DFT results

formula  space group  case  theory  remark  result
GaInO4Zn  P2/m  sulfur on the oxygen site, cation-ordered structure, O site coordinated by 1 Ga + 3 In, average distance 2.15 Å, total magnetic moment 1 μB for q = +1 and 0 μB for q = 0, metastable configuration for q = +1  r2SCAN meta-GGA  one charge is never the lowest (negative U); one charge would lose its carrier to a band  ΔQ in the one-dimensional configuration coordinate diagram (+1/0) 1.31 amu^½ Å; largest atom displacement on changing charge state, +1/0 0.07 angstrom
bare Mo(110) surface  -  C atom (bonded to H, 2 C and Hf; one of 10 alike) of intact adsorbed HfCp2Cl2, at a coverage of 0.89/nm²  r2SCAN on r2SCAN+rVV10 geometries  at best metastable, as a reacted form is lower; a charge-transfer final state, so the main line may lie higher  q_Bader(C) with the core hole (hole charge included) -1.30 e; number of electrons gained by the adsorbate on core-hole formation from Bader analysis, which overestimates the charge transfer 0.80
dissociation of SbCl2 into SbCl and Cl in the gas phase  -  -  r2SCAN-D4//ωB97X-D3(BJ)  not checked against measurements  bond dissociation energy at 0 K 3.27 eV
gas-phase ion-pair formation e⁻ + HfCp(NMe2)2 → Hf(NMe2)2⁺ + Cp⁻ + e⁻  -  -  ωB97M-V//ωB97X-D3(BJ)  not checked against measurements  thermodynamic threshold energy at 0 K 8.26 eV
an O vacancy in amorphous Ga-Zn oxide (Ga:Zn = 1:1)  -  mean over samples  DD-PBE0 + transition-state theory with r2SCAN prefactors  a learned potential made the glass; not checked against measurements  activation energy of the defect's diffusivity at charge +2, 100 to 400 °C 1.83 eV
high-Σ asymmetric grain boundary in fcc Rh (Σ75, 52.2°, planes (3 -4 0)/(2 -11 10)) with interstitial C  -  141 sites prescreened with a machine-learned potential, this one at rank 2 from the most stable, 0.92 solute atoms per square nanometre  r2SCAN + Landauer transport  this method missed its lab check on pure metals' clean boundaries  change in specific resistance relative to the clean grain boundary 0.019 fΩ m²; AR 0.433 fΩ m²; mean electron reflection probability for incidence from the (3 -4 0) grain 50.4 %; mean electron reflection probability for incidence from the (2 -11 10) grain 49.9 %; Landauer conductance per unit area 1.160 ×10¹⁵ S/m²
dissociation of Mo(HF)N* into MoN* and HF* on Mo/N-terminated β-Mo2N(001)  -  -  rev-vdW-DF2  this method puts whole depositions too far uphill  energy change of the surface reaction, each species adsorbed on its own 0.26 eV
aqueous Si(OH)2-NH in the ring Si(OH)2NH(SiH2NH)2  -  prior to attack on the bond marked by the dash  ωB97M-V/SMD//B3LYP-D4  -  Wiberg bond index of the Si–N bond to the leaving group 0.77; IAO charge on the central Si atom 1.85 e; IAO partial charge of the leaving nitrogen atom -1.21 e; HOMO energy level (E_HOMO) -9.532 eV; LUMO level (possibly a diffuse orbital) 0.694 eV
gas-phase reaction AlHBr2 → AlHBr + Br  -  -  PBE0-D3(BJ)  not checked against measurements  heat of reaction, ΔH, at 298 K 409.7 kJ mol⁻¹; molar reaction entropy at 298 K, 1 bar 134 J/(mol K)
a-In-Zn-O (cation ratio In:Zn = 1:1)  -  O atom (bonded to 3 In and 1 Zn; 2.92 Å from the defect) at an O vacancy holding one H (charge -1; as H on metal; the missing O was bonded to 3 In and 1 Zn; nearest metals In at 1.7 Å, In at 2.3 Å, In at 2.5 Å, In at 2.5 Å and Zn at 3.5 Å)  LAK on r2SCAN geometries  such values missed their lab check; a learned potential made the glass; it may ionize in a larger cell; metals trap two of the electrons, and in HSE06 such forms are almost never as stable as charge +1; the sign means little, as η is near 1  ¹⁷O quadrupole coupling constant (C_Q) -2.57 MHz
wz-ZnO:Li,Sc with 8.33% Li and 8.33% Sc as percentages of all cation sites  -  zero external stress, random alloy modelled by one Zn40Li4Sc4O48 SQS  r2SCAN+rVV10  -  ECN of Zn 3.9; average length of bonds to Zn 1.965 angstrom; ECN of Li 3.7; average length of bonds to Li 1.960 angstrom; ECN of Sc 4.1; average length of bonds to Sc 1.999 angstrom
bare NiAl(110)  -  HfCl4 adsorbed, 0.92 nm² cell  transition-state theory on optB88-vdW//r2SCAN+rVV10  not checked against measurements  Ea(molecular desorption, 250 °C) in the Arrhenius rate law 1.33 eV; decadic logarithm of the molecular desorption rate constant in s⁻¹ at 150 °C 0.9; decadic logarithm of the molecular desorption rate constant in s⁻¹ at 250 °C 4.0; decadic logarithm of the molecular desorption rate constant in s⁻¹ at 350 °C 6.0; decadic logarithm of the molecular desorption rate constant in s⁻¹ at 450 °C 7.5